First-principles data

1. InGaZnO4 in the amorphous state, Ga atom (bonded to 4 O at 1.82 to 1.88 Å) (the higher in coupling of 2 such), sample 1, generated by quenching, no defect introduced: r2SCAN with semicore states (remark: such values missed their lab check; a learned potential made the glass) ⁷¹Ga quadrupolar coupling constant C_Q 15.8 MHz
2. amorphous In-Ga oxide (In:Ga = 1:2), Ga atom (bonded to 5 O; 3.78 Å from the defect) at an O vacancy (charge +2; the missing O was bonded to 2 In and 1 Ga; nearest metals Ga at 2.1 Å, In at 2.4 Å, In at 2.7 Å, Ga at 3.0 Å and Ga at 3.4 Å): HSE06 on r2SCAN geometries (remark: such values missed their lab check; a learned potential made the glass) ⁷¹Ga quadrupolar coupling constant C_Q 19.1 MHz
3. Si nitride Si-N bond cleavage by OH⁻ (Si(OH)3-NHSiH3 cluster, aqueous phase), 1 M etchant, 3 more waters treated explicitly, associative channel: DLPNO-CCSD(T)/CBS//B3LYP-D4 plus ωB97M-V/SMD solvation (remark: this method missed its lab check; ωB97M-V's Si-N barriers are far below those from measured etch rates) effective activation Gibbs energy at 25 °C (maximum rise above the lowest preceding minimum, reactants included) 60.0 kJ/mol, log10 of the reaction rate per bond in 1/s from the Eyring equation at 25 °C with 1 M etchant 2.3
4. hydrogen-passivated Si0.5Ge0.5(100)-2×1 surface with a single H bonded to every dimer atom, etch step (*Ge)(*GeH)(*Si)Si(OH) + H2O(g) + H2O(g) → (*Ge)(*GeH)Si(OH)2 + *SiH + H2O(g) (H2O breaking the Si-Si back bond, with a second H2O as the proton's relay), reactant geometry at Si: r(Si–O) = 1.66, r(Si–Si) = 2.36, r(Si–Ge) = 2.41 and 2.47 Å, scissile bond 2.36 Å, A_cell = 1.22 nm²: r2SCAN+rVV10 (remark: one random arrangement of the alloy) transition-state shift in the cell's outward dipole moment, referenced to the surface before the step 0.25 e Å, Δμ per cell along the outward normal (final minus initial surface, any gaseous product removed) -0.01 e Å
5. missing O atom at the (100) 180° domain wall of ferroelectric orthorhombic HfO2 (space group Pca2₁), tetragonal motif maintained across the boundary, polar layers not offset, defect with charge 0 at (0.25, 0.25, 0.25) in the paraelectric parent cell, O site in 4-fold coordination, 51 Å² of boundary per defect, boundary motion via O ions shifting inside their own cation tetrahedra: PBEsol on r2SCAN+rVV10 geometries (remark: not checked against measurements; the fixed cell favours places midway through a step; depends on the cell's width) migration barrier for the domain-wall step through the defect, easier direction 0.285 eV, energy barrier for the domain wall to step through the defect in the harder direction 0.318 eV, overall energy barrier for the domain wall to pass the defect, easier direction 0.373 eV, largest overall uphill energy for the domain wall to get past the defect, harder of the two directions 0.408 eV
6. YCl3 + AlH3 → YHCl2 + AlH2Cl (gas-phase ligand exchange): collision-limit rate theory on CCSD(T)//ωB97X-D3(BJ) (remark: not checked against measurements; no saddle was found, and the real rate may be far lower; the pair may be trapped as a complex) decadic logarithm of an upper limit on the reaction rate constant in cm³ per molecule per second at 100 °C in the high-pressure limit -17.8, decadic logarithm of an upper limit on the reaction rate constant in cm³ per molecule per second at 200 °C in the high-pressure limit -15.7, decadic logarithm of an upper limit on the reaction rate constant in cm³ per molecule per second at 300 °C in the high-pressure limit -14.2, decadic logarithm of an upper limit on the reaction rate constant in cm³ per molecule per second at 400 °C in the high-pressure limit -13.2
7. ScHBr2* → ScBr2* + H* on Al/Sc-terminated Al3Sc(111): r2SCAN+rVV10//rev-vdW-DF2 (remark: this method puts whole depositions too far uphill) ΔEr (each adsorbed species calculated separately) -0.13 eV
8. bare Ru(0001) surface, ordered monolayer of the phosphonic acid C4H11O3P (R-PO(OH)2 → RPO3H* + ½ H2, R = butyl), 3.97 molecules per square nanometre, with 1 in the computational cell: rev-vdW-DF2 (remark: this kind of calculation missed its lab check; such tilts were far too large) angle between the chain axis and the surface normal 51 deg
9. gas-phase electron-impact dissociative ionization Si2HCl5 + e⁻ → Cl⁺ + SiHCl2SiCl2 + 2e⁻, parent molecule: pentachlorodisilane: B2GP-PLYP-D3(BJ)//ωB97X-D3(BJ) (remark: not checked against measurements) 0 K thermochemical threshold energy 17.41 eV
10. Ge + Pt system (two neutral atoms in free space), lowest electronic state found, head-on collision, vs. center-of-mass energy: scalar-relativistic CCSD(T) (remark: not checked against measurements; lacks spin-orbit coupling, which matters here) distance of closest approach at 1 eV 1.697 angstrom, distance of closest approach at 3 eV 1.651 angstrom, distance of closest approach at 10 eV 1.538 angstrom, distance of closest approach at 30 eV 1.372 angstrom, distance of closest approach at 100 eV 1.141 angstrom, distance of closest approach at 300 eV 0.910 angstrom
11. gaseous InMeI, name: iodo(methyl)indium: CCSD(T)//ωB97X-D3(BJ) (remark: not checked against measurements; probably a little low, as the bonds to iodine come out too short) EA (vertical) 1.74 eV, vertical electron detachment energy of the anion 2.52 eV
12. gaseous Si(NMe2)2, name: bis(dimethylamido)silicon: ωB97X-D3(BJ) Hirshfeld charge q(Si) 0.16 e, q_Hirshfeld per NMe2 ligand -0.08 e
13. diamond cubic Si, ruthenium interstitial: r2SCAN meta-GGA (remark: the spin is unsure; a lower state may be missing) N_unpaired (q = +1) 1, N_unpaired (q = 0) 2, N_unpaired (q = -1) 1, on-site magnetic moment of Ru in the +1 charge state, integrated over the PAW sphere 0.64 Bohr magnetons, on-site magnetic moment of Ru in the 0 charge state, integrated over the PAW sphere 1.03 Bohr magnetons, on-site magnetic moment of Ru in the -1 charge state, integrated over the PAW sphere 0.53 Bohr magnetons
14. TiN(111), with a full layer of O in the places of the next N, and H on one O in three, C atom (in C4H12N, which has no bond to the surface; bonded to 2 H and 2 C; one of 2 alike) of reacted BuNH2 (turned into C4H12N (with H from the slab, with no bond to the surface)), coverage 1.08 per nm²: r2SCAN on r2SCAN+rVV10 geometries (remark: an idealized termination; other products may be lower; the hole is probably overscreened in this small cell; a charge-transfer final state, so the main line may lie higher) final-state partial charge on C from Bader analysis, including the charge of the core hole -1.10 e, adsorbate Bader electron gain in the core-hole state (overstates charge transfer) 0.56
15. a-InGaZnO (In:Ga:Zn = 3:1:2), O atom (bonded to 2 In and 1 Zn; to 3 In and 1 Zn without the defect; 2.82 Å from the defect) at an O vacancy holding one H (charge +1; as H on metal; the missing O was bonded to 3 In and 1 Zn; nearest metals Zn at 1.8 Å, In at 2.1 Å, In at 2.5 Å, In at 2.6 Å and Zn at 3.6 Å): LAK on r2SCAN geometries (remark: such values missed their lab check; a learned potential made the glass) C_Q (e²qQ/h) of ¹⁷O 4.51 MHz
16. CH2C* → CHC* + H* on Rh(111) already carrying 6.0 × 10¹⁴ CO/cm², A = 1.01 nm²: rev-vdW-DF2 r(C···H) of the scissile bond in the transition structure 1.64 angstrom, magnitude of the imaginary frequency at the transition state in the rigid-slab approximation 838 cm⁻¹, net Bader charge of the adsorbate at the transition state -0.28 e, zero-point energy correction to the forward activation energy -0.17 eV
17. a Ge dangling bond (backed by two Si and one Ge) near the interface of SiO2 on relaxed Si0.25Ge0.75(001), 0.9 Å into the Si0.25Ge0.75 from interface 1, total charge 0, reaction: Ge-H → bare Ge + H in a nearby bond: r2SCAN meta-GGA (remark: one path at one site in one model; the products have a lower arrangement; the same calculation in HSE06 missed its lab check) ETS − EFS 0.34 eV, ΔE = E_final − E_initial 1.78 eV
18. clean W(110) surface, N atom (in C6H18HfN3; bonded to 2 C and Hf) of the adsorbed product of the step Hf(NMe2)4 → Hf(NMe2)3* + NMe2*, surface coverage 0.88 nm⁻²: RPBE ΔSCF on r2SCAN+rVV10 geometries (remark: its lab check passed, but had no case like this; the product may have lower forms; the hole is probably overscreened in this small cell; a charge-transfer final state, so the main line may lie higher) EB(N 1s) (EF = 0, calibrated to one experimental line) 398.14 eV
19. Cd + Re system (two neutral atoms in free space), lowest electronic state found, relative to the separated-atom limit: scalar-relativistic CCSD(T) (remark: not checked against measurements; lacks spin-orbit coupling, which matters here; less sure, as one determinant describes the pair poorly) interatomic potential at 2.4 Å 1.155 eV
20. antipolar orthorhombic (Pbca) HfO2 with Y on 12.5% of the cation sites and Ta on 12.5% of the cation sites, stress-free, one quasi-random Hf24Y4Ta4O64 cell: r2SCAN+rVV10 effective number of nearest neighbors of O 3.4, average length of bonds to O 2.129 angstrom
21. H-covered 2×2 GaP(001) surface, reaction Ga(CH3)3(g) + H* → Ga(CH3)2* + CH4(g) (exchange with a surface group; the molecule's C atom bonds to the surface group's H atom, and the rest of the molecule stays on the surface) at a surface P atom, 1 H atom per dimer, A_cell = 1.18 nm²: transition-state theory on rev-vdW-DF2//r2SCAN+rVV10 (remark: not checked against measurements) log10 of the gas-surface reaction rate in s⁻¹ per free site at a reactant gas pressure of 1 Torr and 400 °C -2.3, log10 of the gas-surface reaction rate in s⁻¹ per free site at a reactant gas pressure of 1 Torr and 550 °C -1.8, log10 of the gas-surface reaction rate in s⁻¹ per free site at a reactant gas pressure of 1 Torr and 700 °C -1.5, common logarithm of the rate constant in s⁻¹ for the adsorbed reactant to cross the barrier at 400 °C 4.9, common logarithm of the rate constant in s⁻¹ for the adsorbed reactant to cross the barrier at 550 °C 6.3, common logarithm of the rate constant in s⁻¹ for the adsorbed reactant to cross the barrier at 700 °C 7.3
22. amorphous In-Ga-Zn oxide (In:Ga:Zn = 1:3:2), Zn atom (neighbours O at 1.89, 1.97, 2.00 and 2.01 Å; nearest metal In at 2.94 Å), defect-free, quenched sample 1: LAK ΔSCF on r2SCAN geometries (remark: not checked against measurements; a learned potential made the glass) ΔEB(Zn 2p) with respect to the pristine-film Zn average -0.27 eV
23. oxidation of the Si-Si bond in the silicon cluster model Si(SiH3)2(OH)-SiH3 by H2SO5 in aqueous solution, nonconcerted oxidation, 3 additional explicit H₂O, 1 M preformed etchant complex: PBE0-D3(BJ)/SMD//B3LYP-D4 (remark: this method missed its lab check) effective activation Gibbs energy at 25 °C (maximum rise above the lowest preceding minimum, reactants included) 85.3 kJ/mol, log10 of the per-bond transition state theory rate in s⁻¹ at 25 °C with 1 M preformed etchant complex -2.2
24. H2O2/rutile SnO2(110), hydroxylated (terminal OH: 4.7 nm⁻², bridging OH: 4.7 nm⁻²), adsorbed without dissociation, 0.78/nm²: HSE06-D3//r2SCAN+rVV10 (remark: not checked against measurements; depends on the slab's thickness) adsorption energy E_ads (negative = exothermic) -0.62 eV
25. Te-doped polar orthorhombic Hf0.5Zr0.5O2 (Pca2₁) with Te on 12.5% of cation sites, fully relaxed at zero stress, one Hf14Zr14Te4O64 special quasirandom structure, uniform switching path that exchanges the polar and spacer layers: GGA-PBEsol (remark: not checked against measurements) reaction energy of polarization switching, E_final − E_initial, without dopant rearrangement 5.7 meV per formula unit, switched charge density along c divided by two (Ps) 45.3 μC/cm²
26. gaseous SnCl3(OPh), name: trichloro(phenoxo)tin: ωB97M-V//ωB97X-D3(BJ) E(cation//cation) − E(cation//neutral) -0.67 eV, energy change on structural relaxation of the anion after vertical electron attachment -1.31 eV
27. wurtzite AlN (space group P63mc), Si on N's site, charge +2, spin 3/2, about C3v symmetry, nucleus: N with 4 Al at 1.86 to 1.91 Å, 2.94 Å from the atom with the most spin, mean of 3 alike: HSE06 hybrid DFT isotropic part of the nitrogen-14 hyperfine tensor 5.83 MHz, ¹⁴N anisotropic hyperfine constant b (A∥ = a + 2b) 1.84 MHz, CQ(¹⁴N) -0.29 MHz, asymmetry of the EFG tensor 0.32, integrated spin magnetization in the atom's Voronoi volume 0.104 electrons, l = 0 projected spin population in the atom's PAW sphere 0.007 electrons
28. (001)Si/SiO2 structure, O atom (bonded to 2 Si at 1.63 Å with an angle of 127°; 2.7 Å from the defect's centre; 2.9 Å into the amorphous SiO2 from the interface) at a Si dangling bond (backed by three Si, a model of the Pb1 centre) with added OH (charge 0; 0.5 Å into the amorphous SiO2 from the interface) in a stack: PBEsol ΔSCF on HSE06 geometries (remark: atoms' shifts narrowly missed their lab check; one small model of the interface) O 1s binding energy shift relative to the average inside the defect-free amorphous SiO2 0.05 eV, initial-state component of the O 1s binding-energy shift, referenced to the average peak position inside the pristine a-SiO2 0.36 eV, core-hole relaxation contribution to the O 1s chemical shift vs. the defect-free a-SiO2 interior average -0.31 eV
29. gas-phase addition TS for MoO2F2 + SiH4 → MoH(O)(SiH3O)F2, along the singlet reaction coordinate: ωB97X-D3(BJ) magnitude of the imaginary vibrational frequency 357 cm⁻¹, Mo···Si separation in the additional bonding contact between the reactants 2.83 angstrom, Mayer bond order of the additional Mo–Si bond between the two reactants 0.27, net Hirshfeld charge on the first reactant moiety -0.05 e
30. anatase TiO2 (space group I41/amd), Cu on Ti's site, charge +1, spin 2, about Cs symmetry, nucleus: O with 1 Cu at 1.97 Å and 2 Ti at 2.09 to 2.28 Å, 1.97 Å from the atom with the most spin: PBEsol on HSE06 geometries (remark: a lower, rearranged state exists) a_iso(¹⁷O) -18.2 MHz, axial component of the ¹⁷O hyperfine tensor, (A∥ − A_iso)/2 -23.3 MHz, ¹⁷O quadrupolar coupling constant CQ -9.45 MHz, integrated spin magnetization in the atom's Voronoi volume 0.869 electrons
31. carbon atom occupying an interstitial hole at the Σ3 (111)[1-10] symmetric tilt CSL boundary in CsCl-structure RhAl, area per solute atom of 0.61 nm²: r2SCAN meta-GGA (remark: not checked against measurements) most negative segregation energy from an interstitial site in bulk RhAl (negative if segregation is favoured) -2.16 eV
32. Y_Hf–V_O pair at the 180° domain wall lying in the (100) plane of the polar o-phase (Pca2₁) of HfO2, no sign change of the tetragonal X2⁻ mode, polar layers in register, net charge +1, defect at fractional positions (0, 0, 0) and (0.25, -0.25, -0.25) of the nonpolar parent, O site with CN = 3, wall area 51 Å² per defect, wall migration by the shift-inside path (O stays in its cation tetrahedron): LDA on r2SCAN+rVV10 geometries (remark: not checked against measurements; the wall slides freely from some places; the fixed cell favours places midway through a step; depends on the cell's width; uncorrected for its images' field, which can attract the wall) overall energy barrier for the domain wall to pass the defect, easier direction 0.790 eV, largest overall uphill energy for the domain wall to get past the defect, harder of the two directions 1.029 eV